First-principles data

compound	symmetry	theory	net spin moment [μB/atom]
La₂YCo₉	#166	r2SCAN	1.0
Ba₃Sr₂Ca₂In₄	#164	r2SCAN	0.0
ThAl	#63	r2SCAN	0.0
Ba2GaTiSe5	Cmc21	r2SCAN+rVV10	0.0
NbFe₂Ru	#216	r2SCAN	1.3
MnIn₂GeO₆	#146	r2SCAN+U	0.0
RaMnF₆	#166	r2SCAN+U	0.4
Ni2PtNpO8	Cmmm	r2SCAN+U	0.4
CaLa₁₂Y₃	#123	r2SCAN	0.0
VNiRuRh	#47	r2SCAN	0.0
RbMnI₂Cl	#123	r2SCAN+U+rVV10	0.0
Na₂UPu₂Se₆	#12	r2SCAN+rVV10	1.1